Calculated properties

amorphous In-Ga-Zn oxide (In:Ga:Zn = 5:1:3), O atom (bonded to 3 In and 1 Zn; 2.61 Å from the defect) at an O vacancy (charge +2; the missing O was bonded to 2 In, 1 Ga and 1 Zn; nearest metals In at 2.3 Å, In at 2.3 Å, Zn at 2.5 Å, Ga at 2.9 Å and In at 3.3 Å) by r2SCAN (remark: not checked against measurements; a learned potential made the glass; the structure isn't a minimum in HSE06; includes a lasting rearrangement of the glass; without the cell's charged background, about 0.2 eV higher per unit of positive charge; with the core hole its sign may differ) → O 1s binding energy shift without final-state effects, relative to the O average in the defect-free film 0.05 eV, initial-state O 1s core-level binding energy shift relative to the same atom in the defect-free structure 0.20 eV
β-phase Si<sub>3</sub>N<sub>4</sub>(0001) with surface densities of 6.0 nm⁻² for fluorine and 6.0 nm⁻² for NH, reaction Si* + F* + H2(g) → SiH* + HF(g) at a top Si atom (originally bonded to 3 N and 1 F), 1.50 nm² surface cell by HSE06-D3(BJ)//r2SCAN+rVV10 (remark: not checked against measurements) → reaction energy ΔE for taking up the ligand 1.37 eV
unsupported 10-cation-layer (110) slab cleaved from ferroelectric o-HfO<sub>2</sub> (Pca21), polar axis along c, clean surfaces by r2SCAN+rVV10 (remark: the same calculation in HSE06 missed its lab check; the k-mesh can miss a band edge) → IE from the bulk valence band edge (two-face mean) 6.25 eV
an isolated pair of neutral Ga and Ba atoms, lowest electronic state found, relative to the separate atoms by scalar-relativistic r2SCAN (remark: not checked against measurements) → V(r = 1.3 Å) 57.75 eV, V(r = 1.4 Å) 39.68 eV, V(r = 1.5 Å) 27.27 eV, V(r = 1.6 Å) 18.71 eV, V(r = 1.8 Å) 8.647 eV, V(r = 2 Å) 3.718 eV
amorphous InGaZnO_x (In/Ga/Zn molar ratio 1/3/6), Ga atom (bonded to 4 O; 3.75 Å from the defect) at interstitial H (charge +1; as a hydroxyl; nearest metals Ga at 2.4 Å, Zn at 2.4 Å, Ga at 2.6 Å, In at 2.9 Å and Ga at 3.1 Å) by HSE06 on r2SCAN geometries (remark: such values missed their lab check; a learned potential made the glass) → ⁷¹Ga quadrupole coupling constant (C_Q) -25.2 MHz
non-crystalline Si<sub>2</sub>N<sub>2</sub>O, reaction Si-N + H2 → Si-H + H-N of one molecule with one Si-N bond, one representative 1.73 Å bond, attacked Si coordinated by 1 O and 3 N, leaving N by 3 Si at 86° and 119° to that bond by PBE0-D3(BJ) on r2SCAN+rVV10 geometries (remark: barely checked against measurements; a learned potential made the glass; other bonds change too; probably about 0.2 eV too low, to judge by coupled cluster on molecules; the highest of 3 saddles; the attacked bond doesn't fully break) → TS energy (relative to the isolated molecule and bare glass) 2.63 eV, activation barrier ΔE‡ referenced to the molecule's most stable precursor state at the bond 1.85 eV
Pd–Re pair (neutral atoms, isolated), lowest electronic state found, relative to the separated-atom limit by scalar-relativistic MP2 (remark: not checked against measurements; lacks spin-orbit coupling, which matters here) → V(r = 1.1 Å) 150.3 eV, V(r = 1.2 Å) 92.37 eV, V(r = 1.3 Å) 56.49 eV, V(r = 1.4 Å) 34.31 eV, V(r = 1.5 Å) 20.73 eV, V(r = 1.6 Å) 12.51 eV
H-covered Si(001)-(2×1) with unrebonded SB step edges, apart from the reacting sites, reaction Si2H6(g) → Si2H5* + H* (dissociative adsorption) at two neighbouring atoms of a step's edge (bare Si and bare Si), 4.73 nm² surface cell by transition-state theory on r2SCAN+rVV10 (remark: this method missed its lab check on barriers; a spin crossing wasn't calculated; its electronic state is in doubt) → log10 k (s⁻¹) for barrier crossing from the adsorbed state, 800 °C 11.2, log10 k (s⁻¹) for barrier crossing from the adsorbed state, 1000 °C 11.3
fluorinated α-Al<sub>2</sub>O<sub>3</sub>(0001), θ(F) = 10.2 nm⁻², reaction Al(PMe3)* + PMe3(g) → Al(PMe3)2* at a top Al atom (originally bonded to 3 F and 3 O), rebuilt surface, 1.37 nm² simulation cell by rev-vdW-DF2//r2SCAN+rVV10 (remark: not checked against measurements; a state may be metastable; the starting site has a lower form; the surface has many rebuilt forms, and lower ones may exist) → reaction energy ΔE for taking up the ligand -0.05 eV
bare cubic TaN(100), distorted, C atom (in C5H7O; bonded to H and 2 C) of reacted acetylacetone (enol) (split into C5H7O (on Ta) and OH (on Ta)), coverage 0.65 per nm² by PBEsol ΔSCF on r2SCAN+rVV10 geometries (remark: not checked against measurements; the thin slab distorts; the surface is metastable, as it has a lower form; the slab is probably too thin, so it may be 0.4 eV off; other products may be lower) → core-level C 1s binding-energy shift (relative to C bonded to H and 2 C in gaseous Hacac, after adding the adsorbate-free surface's work function) -2.77 eV
Si guest atoms at the symmetric (11-23)[1-100] tilt boundary of hcp Ru, substitutional at Ru site, 3.63 solute atoms/nm² by LAK + Landauer transport (remark: the same calculation in r2SCAN missed its lab check on pure metals' clean boundaries; the solute changed the boundary's structure; may not be converged) → RA_doped − RA_clean 0.168 fΩ m², RA 0.825 fΩ m², mean electron reflectivity 59.0 %, area-normalised Landauer conductance, G/A 0.7154 ×10¹⁵ S/m²
amorphous SiO<sub>2</sub> with an OH coverage of 4.1 nm⁻², etch step (*O)SiF3 + HF(g) → *OH + SiF4(g) (HF breaking the last Si-O back bond; once the site has reacted with 1 HF), initial first coordination shell of one Si: F at 1.56, 1.57, 1.57 Å and O at 1.59 Å, in-plane cell area 1.45 nm² by ωB97M-V//r2SCAN+rVV10 (remark: r2SCAN+rVV10 missed its lab check on barriers; one patch of a glass that a learned potential made; one site of one small amorphous model; the saddle covers only part of the step; the surface is metastable, as it has a lower form) → intrinsic activation energy (relative to the adsorbed reactant) 1.49 eV, E<sub>TS</sub> − E<sub>separated</sub> reactants 0.80 eV, activation energy of the reverse reaction, measured from the adsorbed products 1.18 eV
2H-MoS<sub>2</sub> (space group P63/mmc) doped with 2.3×10²¹ cm⁻³ arsenic occupying 6.25% of the sulfur sites, bulk layered structure, periodically repeated neutral impurities, r2SCAN+rVV10 lattice of the pure host, spin-orbit coupling not included by LAK on r2SCAN+rVV10 geometries (remark: not checked against measurements) → energy of the conduction valley at K relative to the band edge (undoped host) 0.039 eV
KAu<sub>3</sub>Sn<sub>3</sub> in Pmmn, structure optimized with r2SCAN, axes chosen so that c > b > a by LAK + Boltzmann transport with a constant mean free path (remark: the same calculation in r2SCAN missed its lab check) → apparent carrier density 1/(e·abs(⟨R<sub>H</sub>⟩)) at 295 K 4.82 ×10²² cm⁻³, Hall mobility μ<sub>H</sub> at 295 K per nanometer of mean free path 0.627 cm2/V·s
an isolated pair of neutral Ca and I atoms, lowest electronic state found, relative to the separate atoms by scalar-relativistic PBE0 (remark: not checked against measurements) → V(r = 1.2 Å) 88.82 eV, V(r = 1.3 Å) 61.98 eV, V(r = 1.4 Å) 43.80 eV, V(r = 1.5 Å) 30.79 eV, V(r = 1.6 Å) 21.41 eV, V(r = 1.8 Å) 9.383 eV
gas-phase dissociative ionization e⁻ + As(OMe)3 → As(OMe)2 + OCH3⁺ (rearranged) + 2 e⁻ by B2GP-PLYP-D3(BJ)//ωB97X-D3(BJ) (remark: not checked against measurements) → thermodynamic threshold (T = 0 K) 10.48 eV